Computed values

DSH predicts that SrCd$_{2}$As$_{2}$O$_{8}$ (R$\bar{3}$, rhombohedral) has a calculated bandgap energy of 5.22 eV. PBEsol+SOC gives HfAu$_{4}$Zn (Cmmm, orthorhombic) a calculated bandgap energy of 0.00 eV. hybrid DFT (HSE06) gives Sr2GeO4 (P21/m) (at 2 GPa) a calculated bandgap energy of 5.53 eV. WC predicts that SrPb2Te3 (Immm) has a calculated bandgap energy of 1.18 eV. DFT (r2SCAN) gives Cs$_{3}$K$_{2}$AgSb$_{2}$ (R$\bar{3}$m, rhombohedral) (-4.5% biaxial strain in the (0001) plane) a calculated bandgap energy of 1.72 eV. r2SCAN+D3(BJ)-ATM gives Au$_{4}$H$_{4}$SeS$_{3}$ (Cm, monoclinic) (-2.4% biaxial strain in the (100) plane, other dimensions held) a calculated bandgap energy of 1.61 eV. DD-RSH-CAM predicts that ordered Ba$_{0.25}$Sr$_{0.5}$Ca$_{0.25}$Se (P2/m, monoclinic) (-3% uniaxial strain along [100]) has a calculated bandgap energy of 3.47 eV. r2SCANh+SOC predicts that LiICl$_{2}$ (P6$_{3}$/mmc, hexagonal) has a calculated bandgap energy of 1.43 eV. hybrid DFT (HSE06) predicts that silver(III) oxide (Fdd2, orthorhombic) has a calculated bandgap energy of 1.94 eV. DD-r2SCANH gives ordered W$_{0.5}$Mo$_{0.5}$Te$_{1.25}$S$_{0.25}$Se$_{0.5}$ (Pm, monoclinic) a calculated bandgap energy of 1.13 eV. DFT (r2SCAN) gives SrCa4CdS6 (C2/m) a calculated bandgap energy of 3.11 eV. DFT (LDA) gives Cs3Br2Cl (Cmcm) a calculated bandgap energy of 3.96 eV. DFT (r2SCAN) predicts that ordered Cd$_{0.5}$Hg$_{0.5}$Te (Pmm2, orthorhombic) has a calculated bandgap energy of 0.27 eV. DFT-PBEsol predicts that Li$_{2}$GeSe$_{3}$ (Imm2, orthorhombic) (-1% biaxial strain in the (001) plane) has a calculated bandgap energy of 0.58 eV. r2SCAN0 predicts that ordered Mg$_{0.5}$Zn$_{0.5}$O (Cmmm, orthorhombic) has a calculated bandgap energy of 4.79 eV. As measured, Mg0.5Zn0.5O (alloy) has a band gap of 4.5 eV (film). HISS gives HfSnS2Se2 (Cm) a calculated bandgap energy of 0.83 eV. hybrid DFT (HSE06) gives Hg$_{3}$SeTe$_{2}$ (P$\bar{4}$m2, tetragonal) a calculated bandgap energy of 0.00 eV. DFT-PBEsol gives Zr$_{2}$NbMoC$_{3}$ (R3m, rhombohedral) (on the lattice of Ta2NbMoC3) a calculated bandgap energy of 0.00 eV. TASK predicts that BaBiO$_{2}$Br (I4mm, tetragonal) (on the lattice of BaBiO2I) has a calculated bandgap energy of 2.77 eV. TASK gives ordered Ga$_{1.5}$Al$_{0.5}$PBi (Amm2, orthorhombic) a calculated bandgap energy of 0.23 eV. rVV10 gives nickel(II) telluride (R$\bar{3}$m, rhombohedral) (-2% uniaxial strain along [1-100]) a calculated bandgap energy of 0.00 eV. DFT-PBEsol gives Nb$_{2}$Al$_{3}$ (P4/m, tetragonal) a calculated bandgap energy of 0.00 eV. HSE03+SOC gives Ag$_{2}$HgBr$_{2}$I$_{2}$ (P1, triclinic) a calculated bandgap energy of 1.99 eV. evGW0@r2SCAN predicts that CdGa$_{2}$SnAs$_{4}$ (I$\bar{4}$2m, tetragonal) has a calculated bandgap energy of 0.63 eV. DFT (LDA) gives Na3AuI2 (I4/mmm) a calculated bandgap energy of 2.53 eV. HISS predicts that TiHf2NbC2 (Pm) has a calculated bandgap energy of 0.00 eV. rSCAN gives Pb$_{2}$CdSnS$_{4}$ (R$\bar{3}$m, rhombohedral) (on the lattice of Pb2CdSnSe4) a calculated bandgap energy of 0.84 eV. hybrid DFT (HSE06) gives Au$_{3}$BiSe$_{4}$ (C2/m, monoclinic) (on the lattice of Ag3BiSe4) a calculated bandgap energy of 0.00 eV. DFT (LDA) predicts that Ga3BN2P2 (P-4m2) (on the lattice of Al3BN2P2) has a calculated bandgap energy of 0.45 eV. hybrid DFT (HSE06) predicts that Cs$_{2}$NaNbSe$_{4}$ (I$\bar{4}$2m, tetragonal) has a calculated bandgap energy of 2.65 eV. PBE0 gives Sn$_{3}$Ge$_{3}$Se$_{2}$Te$_{4}$ (Cm, monoclinic) (at 4.5 GPa) a calculated bandgap energy of 0.62 eV. r2SCAN+SOC predicts that Zn$_{2}$ScPd$_{3}$ (P4/mmm, tetragonal) (on the lattice of Mg2ScPd3) has a calculated bandgap energy of 0.00 eV.